crystal  system  method  remark  last normal stress before it first gives way [GPa]
Σ7 (321)[1̄11] symmetric tilt boundary in fcc Au doped substitutionally with Pb  lead at an areal density of one atom per 0.32 nm² of interface, tensile loading normal to the interface at 0 K, no transverse strain allowed, 44-site bicrystal with a minimum width of 5.1 Å and interfaces 12 Å apart  DFT (PBEsol)  not checked against measurements  9.3